DFT results

r²SCAN with independent particles and HSE06's gap predicts that Cs3AlO3 (P21/c) (gap: HSE06, wavelength: 589, thickness: 500) has a spread of the onset of absorption between polarisations of 0.40 eV, an absorption coefficient at 589 nm of 0.00 per μm, a limiting solar efficiency of a film 500 nm thick of 0.0 %, an electronic permittivity by independent particles of 3.08 and a Abbe number of 31.5.
r²SCAN predicts that Ag$_{2}$HgS$_{4}$Si (I$\bar{4}$2m, tetragonal) has a bulk modulus of 63 GPa.
r²SCAN+rVV10 with the gap of HSE06, with independent particles gives Cd$_{3}$In$_{2}$Se$_{6}$ (R3, rhombohedral) a highest principal long-wave refractive index of 2.54 and an energy of the single oscillator that stands for its dispersion of 4.7 eV.
r²SCAN predicts that O$_{13}$Sc$_{2}$Zr$_{5}$ (R3, rhombohedral) (remark: without LO-TO splitting) has a highest zone-center phonon of 753 cm-1.
DD-RSH-CAM with spin-orbit coupling predicts that Hf$_{5}$K$_{4}$O$_{12}$ (P$\bar{3}$m1, trigonal) has a calculated excess of the least direct gap over the band gap by DD-RSH-CAM of 0.00 eV.
r²SCAN gives AgAsO2 (Pbca) a density of 5.26 g/cm³, an energy above competing phases of 69 meV/atom and a cohesive energy of 3.72 eV/atom.
r²SCAN gives Sc4PtTe (Pnma) a bulk modulus of 81 GPa.
r²SCAN predicts that Ca3Ge3V2O12 (Ia-3d) (remark: the magnetic order is undecided) has a magnetic moment of 0.00 μB/atom.